Fd-3m Ge_(1−x)Ti_x with x = 0.781% (3.4×10²⁰ substitutional Ti atoms per cm³), neutral dopants in a periodic supercell, undoped r2SCAN lattice parameters, without SOC, CBM taken at L; HSE06 on r2SCAN geometries (remark: not checked against measurements; other states lie between the host-like edges); calculated gap between occupied and unoccupied bands of the doped supercell at the sampled k-points: 0.777 eV
Sn-doped diamond (Fd-3m) with [Sn] = 2.8×10²¹ cm⁻³ (1.56 at.% on C sites), regularly spaced neutral dopants, constrained to the pristine r2SCAN cell, no SO coupling; HSE06 on r2SCAN geometries (remark: not checked against measurements; other states lie between the host-like edges); calculated gap between occupied and unoccupied bands of the doped supercell at the sampled k-points: 4.645 eV
cubic SrTiO$_3$ (Pm-3m) with Zr/(Zr+Ti) = 12.5% (2.1×10²¹ cm⁻³), regularly spaced neutral dopants, constrained to the pristine r2SCAN cell, no SO coupling; r2SCAN meta-GGA (remark: not checked against measurements; forms that distort the whole host were lower); calculated gap between occupied and unoccupied bands of the doped supercell at the sampled k-points: 2.385 eV
Sn-doped Si$_3$Ge (P-4m2, 1.04% of Si sites substituted, 3.8×10²⁰ cm⁻³), ordered alloy, periodic neutral dopants, 2Si+2Ge neighbor site, undoped r2SCAN lattice parameters, site sym. mm2, w/o SOC; r2SCAN meta-GGA (remark: not checked against measurements; another form is close in energy, and other methods may prefer it); calculated gap between occupied and unoccupied bands of the doped supercell at the sampled k-points: 0.529 eV
MgZnO$_2$ (Pmc21) with 12.5% of the Mg sites occupied by Zr (2.6×10²¹ cm⁻³), ordered alloy, neutral dopant supercell, cell not relaxed after doping (undoped r2SCAN lattice), m site, no spin-orbit; HSE06 on r2SCAN geometries (remark: not checked against measurements; the host is distorted throughout the cell; another form is close in energy, and other methods may prefer it); calculated gap between occupied and unoccupied bands of the doped supercell at the sampled k-points: 1.536 eV